1. Cs3KS2 [P-4m2]: vdW-DF calculated VBM–CBM gap 1.83 eV
2. Cd4SSe2Te [Cm]: DD-r2SCANH calculated VBM–CBM gap 1.65 eV